Computed values

| formula | case | functional | remark | result |
|---|---|---|---|---|
| surface step NH3* + Cl* → NH2* + HCl* on an Ru(0001) slab carrying 5.9 preadsorbed Cl atoms per nm² | supercell area of 1.02 nm² | rev-vdW-DF2 | - | N-H distance in the transition state (breaking bond) 1.69 Å; H-Cl distance in the transition state (forming bond) 1.41 Å; magnitude of the transition state's imaginary frequency (rigid slab) 286 cm-1; net Bader charge on the adsorbate in the transition state -0.32 e; zero-point correction to the forward barrier -0.17 eV |
| dissociation of adsorbed NH3 into NH2* and H* on Ir(111) bearing 1.9 hexafluoroacetylacetonate per nm² | 1.61 nm² cell, hfac: hexafluoroacetylacetonate | rev-vdW-DF2 | - | N-H distance in the transition state (breaking bond) 1.67 Å; magnitude of the transition state's imaginary frequency (rigid slab) 888 cm-1; net Bader charge on the adsorbate in the transition state -0.01 e; zero-point correction to the forward barrier -0.25 eV |
| CH3NH(ads) → CH3N(ads) + H(ads) on RuAl(110) with mixed Al/Ru termination | - | rev-vdW-DF2 | - | N-H distance in the transition state (breaking bond) 1.33 Å; magnitude of the transition state's imaginary frequency (rigid slab) 1003 cm-1; net Bader charge on the adsorbate in the transition state -0.79 e; zero-point correction to the forward barrier -0.17 eV |
| elementary step Mo(NH2)(PF3)2* → Mo(NH)(PF3)2* + H* on β-Mo2N(001) (Mo/N termination) | - | rev-vdW-DF2 | - | N-H distance in the transition state (breaking bond) 1.33 Å; magnitude of the transition state's imaginary frequency (rigid slab) 1146 cm-1; net Bader charge on the adsorbate in the transition state -1.21 e; zero-point correction to the forward barrier -0.24 eV |
| reaction Hf(N(CH3)2)3(NH3)(Cp)* → Hf(HN(CH3)2)(N(CH3)2)2(NH2)(Cp)* on Hf/N-terminated HfN(100) | - | rev-vdW-DF2 | a much lower path may exist | N-H distance in the transition state (breaking bond) 1.20 Å; N-H distance in the transition state (forming bond) 1.45 Å; magnitude of the transition state's imaginary frequency (rigid slab) 941 cm-1; net Bader charge on the adsorbate in the transition state -0.33 e; zero-point correction to the forward barrier -0.14 eV |
| HMe-amd* → Me-amd* + H* on the Co/Si-terminated CoSi2(110) surface | HMe-amd: N,N'-dimethylacetamidine, Me-amd: N,N'-dimethylacetamidinate | rev-vdW-DF2 | - | N-H distance in the transition state (breaking bond) 1.33 Å; magnitude of the transition state's imaginary frequency (rigid slab) 1045 cm-1; net Bader charge on the adsorbate in the transition state -0.45 e; zero-point correction to the forward barrier -0.15 eV |